| crystal | space group | system | theory | remark | result |
|---|---|---|---|---|---|
| A15 niobium stannide | - | substitutional Be on the Sn site, 1-in-8 replacement | DFT-r2SCAN | - | substitutional energy 1.59 eV |
| W₂B₂C | Imm2 | - | N12 | - | cell volume per atom 9.5 Å³/atom |
| Ti2CrZn | P4/mmm | - | vdW-DF2 | doubtful: it includes the strain energy of another functional's geometry | formation enthalpy -0.11 eV per atom |
| MgSc2Au2 | P4/mbm | (100) surface, 15.3 Å film | DFT-HSE06 | - | work function Φ 3.42 eV |
| TaSn2 | I4/mcm | (101) surface, 6.5 Å film | rVV10 | doubtful: it includes the strain energy of another functional's geometry | surface energy γ 1.17 J m⁻² |
| TiSTe | P2/m | - | r2SCAN+D3(BJ) | - | formation enthalpy -1.20 eV per atom |
| W2MoVO8 | Cmmm | (010) surface, 3.4 Å film | DFT-HSE06 | doubtful | magnetic moment per atom 0.25 μ_B/atom |
| BaAl2Sn2 | P4/nmm | - | N12 | - | mean density of states in a window of roughly ±0.4 eV centred on EF 0.401 states/eV per atom |
| MoCo2Al | Fm-3m | - | DFT-HSE06 | doubtful: it includes the strain energy of another functional's geometry | formation enthalpy -0.27 eV per atom |
| CaZnIn | P31m | Ni substituting for Zn, 1 in 9 | DFT-r2SCAN | - | substitutional energy 0.53 eV |
| AlB2-type VB2 | P6/mmm | Te substituting for B, 6.25% Te | DFT-r2SCAN | - | cell length a 3.083 Å; c 3.193 Å; mean dopant–neighbour distance over the 3 closest atoms 2.119 Å; relative variation of the volume per atom 12.96 % |
| Ir₈ZrY₃ | Cm | substitutional Sc on the Y site (next to 12 Ir, 1 Y and 3 Zr), 1-in-9 replacement | DFT-PBEsol | - | cell length a 9.114 Å; cell parameter along the b axis 5.262 Å; c 9.118 Å; mean dopant–neighbour distance over the 16 closest atoms 3.077 Å; relative variation of the volume per atom -0.520 % |